Calculated properties

tetragonal (P42/nmc) ZrO2 with Sc on 12.5% of the cation sites and F on 6.25% of the anion sites, stress-free, one quasi-random Zr28Sc4O60F4 cell by DFT-PBEsol (remark: the same calculation in r2SCAN+rVV10 missed its lab check; the tetragonal cell has distorted in this method) -> energy relative to the polar Pca21 phase 30.8 meV per formula unit
antipolar o-HfO2 (Pbca) with 6.25% of cation sites occupied by In and 6.25% by Nb, stress-free, one quasi-random Hf28In2Nb2O64 cell by DFT-r2SCAN (remark: not checked against measurements) -> energy relative to the polar Pca21 phase -12.3 meV per formula unit
antipolar orthorhombic (Pbca) HfO2 with Mn on 6.25% of the cation sites and compensating vacancies on 3.12% of the O sites, stress-free, one quasi-random Hf30Mn2O62 cell by r2SCAN+rVV10 (remark: not checked against measurements) -> energy relative to the polar Pca21 phase -18.0 meV per formula unit
Hf0.5Zr0.5O2 with the monoclinic P21/c structure and 18.8% cationic substitution by Ge, stress-free, one quasi-random Hf13Zr13Ge6O64 cell by HSE06 on r2SCAN+rVV10 geometries (remark: not checked against measurements; the polar phase is strongly distorted; the monoclinic phase is strongly distorted) -> energy relative to the polar Pca21 phase -54.4 meV per formula unit